Calculated properties

- (2×1)-reconstructed Si(100) surface with each dimer atom capped by one H, surface Si atom (bonded to H and 2 Si, and to C of the adsorbate; 0.1 Å above the adsorbate-free surface's top heavy atom; one of 2 alike) beside reacted CO (inserted into a surface Si-Si bond), surface coverage 0.85 nm⁻²: r²SCAN+rVV10 (remark: other products may be lower) bonded Si–H distance 1.49 Å, Si–Si bond length 2.35 Å, interatomic distance of the Si-C bond (substrate to adsorbate) 1.96 Å
- Si0.5Ge0.5(100)-(2×1), with one H on each dimer atom, surface Si atom (bonded to H, Si and Ge, and to C of the adsorbate; 0.1 Å above the adsorbate-free surface's top heavy atom) beside reacted AlMe3 (split into C2H6Al (on Ge) and CH3 (on Si)), coverage 0.82 per nm²: r²SCAN+rVV10 (remark: one random arrangement of the alloy; other products may be lower) bonded Si–H distance 1.53 Å, Si–Si bond length 2.34 Å, bonded Si–Ge distance 2.38 Å, interatomic distance of the Si-C bond (substrate to adsorbate) 1.87 Å